Computed values

Al-site Ga (GaAl) in AlNi3Co3Nb [Amm2, #38] (site fraction 1/4) was studied in r2SCAN, where its DOS within ~0.4 eV of E_F equals 0.714 states/eV per atom, its degree of spin polarisation around E_F equals -43.34 %, its total magnetization of the cell equals 15.41 Bohr magnetons and its highest spin moment of any atom equals 1.464 Bohr magnetons.
Cu-site Co (CoCu) in Cu2Mg2Ca [I4/mmm, #139] (site fraction 1/10) was studied in r²SCAN+rVV10, where its DOS within ~0.4 eV of E_F equals 0.478 states/eV per atom.
Si-site Bi (BiSi) in ThSi2-type yttrium disilicide (site fraction 1/20) was studied in r2SCAN, where its DOS within ~0.4 eV of E_F equals 0.385 states/eV per atom.
W2NbS3Te3 [Cm, #8] was studied in HSE06, where its DOS within ~0.4 eV of E_F equals 0.249 states/eV per atom.
Within PBEsol, a neutral Y vacancy in Y2AgCu4Ga3 [P-4m2] (30-atom cell) is found to have a DOS within ~0.4 eV of E_F of 0.518 states/eV per atom.
Within HSE06, Mg2ScAs2 [P-3m1] is found to have a DOS within ~0.4 eV of E_F of 0.359 states/eV per atom.
Within r²SCAN+D4, neutral antisite Mg on the Ga sublattice (MgGa) in GaAuMg2Sr [I4mm, #107] (25-atom supercell) is found to have a DOS within ~0.4 eV of E_F of 0.516 states/eV per atom.
AlInV4C2 [P-6m2, #187] was studied in r²SCAN+SOC, where its DOS within ~0.4 eV of E_F equals 0.602 states/eV per atom.
Within HSE12s, Ta2Co3Ni3Al4 [I4/mmm] is found to have a DOS within ~0.4 eV of E_F of 0.399 states/eV per atom.
Neutral antisite Co on the Fe sublattice (CoFe) (site 1 of 6) in NiCoFe14 [Cmmm, #65] (32-atom supercell) was studied in r2SCAN, where its DOS within ~0.4 eV of E_F equals 0.545 states/eV per atom, its degree of spin polarisation around E_F equals -50.80 %, its total magnetization of the cell equals 79.28 Bohr magnetons and its highest spin moment of any atom equals 2.935 Bohr magnetons.
Within HISS, MgCu2 [P63/mmc] is found to have a DOS within ~0.4 eV of E_F of 0.272 states/eV per atom.
AlRuU [P-62m, #189] was studied in TASK, where its DOS within ~0.4 eV of E_F equals 1.217 states/eV per atom, its degree of spin polarisation around E_F equals 45.42 % and its highest spin moment of any atom equals 2.349 Bohr magnetons.
Within r²SCAN+D3(BJ), ZrNbN2 [P63mc] is found to have a DOS within ~0.4 eV of E_F of 0.385 states/eV per atom.
Within HSE12, Te-site Bi (BiTe) (site 3 of 3) in Zr2HfSe3Te3 [P3m1, #156] (site fraction 1/12) is found to have a DOS within ~0.4 eV of E_F of 0.136 states/eV per atom.
Within optPBE-vdW, N-site H (HN) in molybdenum mononitride (MoN) [P6_3/mmc, #194] (site fraction 1/16) is found to have a DOS within ~0.4 eV of E_F of 0.421 states/eV per atom.
O-site Cl (ClO) in RhLaBa2O6 [Fm-3m, #225] (site fraction 1/18) was studied in PBEsol (remark: doubtful: two programs disagree under PBEsol), where its DOS within ~0.4 eV of E_F equals 0.424 states/eV per atom, its degree of spin polarisation around E_F equals -48.49 % and its total magnetization of the cell equals 4.996 Bohr magnetons.
A neutral Y interstitial (Y_i) in Chevrel-phase Mo6YS8 (30-atom supercell) was studied in r2SCAN (remark: doubtful: the average over energy may be far from the value at the Fermi level itself, and can even change the other way), where its DOS within ~0.4 eV of E_F equals 0.185 states/eV per atom.
Within SOGGA, SnIr [P-3m1, #164] is found to have a DOS within ~0.4 eV of E_F of 0.442 states/eV per atom.
Within HSE06, Au-site Mo (MoAu) in A15 AuTi3 (site fraction 1/8) is found to have a DOS within ~0.4 eV of E_F of 0.789 states/eV per atom.
Within LDA, Rh-site Au (AuRh) in RhNbTaTi [P4mm, #99] (25% Au doping) is found to have a DOS within ~0.4 eV of E_F of 0.867 states/eV per atom.
Y2CuNi3Ge4 [P-4m2] was studied in r²SCAN+rVV10, where its DOS within ~0.4 eV of E_F equals 0.419 states/eV per atom.
Within HSE06, a neutral Ga-site vacancy (VGa) (site 3 of 3) in Al3Ga3NAs5 [Pm, #6] (24-atom supercell) is found to have a DOS within ~0.4 eV of E_F of 0.259 states/eV per atom.
Au5Ca4Si3 [Cm, #8] was studied in HSE12s (remark: doubtful: the average over energy may be far from the value at the Fermi level itself, and can even change the other way), where its DOS within ~0.4 eV of E_F equals 0.262 states/eV per atom.
Within HSE06, La-site Lu (LuLa) in InAuLaSr [F-43m, #216] (site fraction 1/8) is found to have a DOS within ~0.4 eV of E_F of 0.558 states/eV per atom.
Al3PtIrMo3 [R3, #146] was studied in HSE06, where its DOS within ~0.4 eV of E_F equals 0.606 states/eV per atom.
Neutral antisite Al on the Ba sublattice (AlBa) (14-fold site) in Al6Ba5 [P-6m2, #187] (33-atom supercell) was studied in r2SCAN, where its DOS within ~0.4 eV of E_F equals 0.652 states/eV per atom.
Within r2SCAN, PdHfGe [Cmc2_1, #36] is found to have a DOS within ~0.4 eV of E_F of 0.234 states/eV per atom.
Cd substituting for Ti in MoSi2-type Ti2Pd [I4/mmm] (1 in 18) was studied in N12, where its DOS within ~0.4 eV of E_F equals 0.953 states/eV per atom.
Within r2SCAN, a neutral O interstitial (O_i) in barium cobaltite (BaCoO3) [R-3m, #166] (30-atom supercell) (remark: doubtful: the average over energy may be far from the value at the Fermi level itself, and can even change the other way) is found to have a DOS within ~0.4 eV of E_F of 0.300 states/eV per atom.
Al2RhRu [P4/mmm, #123] was studied in SG4, where its DOS within ~0.4 eV of E_F equals 0.453 states/eV per atom, its polycrystalline shear modulus in the Voigt-Reuss-Hill approximation equals 122.5 GPa, its Hill-averaged Young's modulus equals 309.3 GPa, its VRH Poisson's ratio equals 0.263, its longitudinal acoustic velocity (polycrystalline average) equals 6.832 km s⁻¹ and its polycrystalline shear wave velocity equals 3.875 km s⁻¹.
Within r2SCAN, PtRh2YB [P2/m, #10] is found to have a DOS within ~0.4 eV of E_F of 0.125 states/eV per atom.
Al-site Si (SiAl) (site 2 of 3) in Al3InN2P2 [P3m1, #156] (site fraction 1/12) was studied in PBEsol, where its DOS within ~0.4 eV of E_F equals 0.176 states/eV per atom.